First-principles data

1. α-quartz SiO2 (P3221), C on Si's site next to interstitial H, charge -1, C1 symmetry, local vibrational mode: the 2nd highest of 6, a bend or wag of H across its bond to C: HSE06 at r²SCAN's lattice harmonic vibrational wavenumber 1518 1/cm